Calculated properties

formula  space group  case  theory  remark  min. Ti-Al distance at max. stress (neighbors defined at zero strain) [Å]  maximum Ti–Al bond length at peak stress (bonds as defined in the unstrained crystal) [Å]  shortest interatomic distance d(Ti–Ti) at the highest stress for pairs that were neighbours before straining [Å]  maximum Ti-Ti distance at maximum stress among pairs that are neighbors at zero strain [Å]  shortest interatomic distance d(Al–Al) at the highest stress for pairs that were neighbours before straining [Å]  maximum Al-Al distance at maximum stress among pairs that are neighbors at zero strain [Å]
tetragonal TiAl (titanium aluminide)  P4/mmm  L1₀, under negative hydrostatic pressure  r2SCAN meta-GGA  run without spin, though a magnetic state lies lower at the highest stress  3.3  3.30  3.25  3.25  3.25  3.25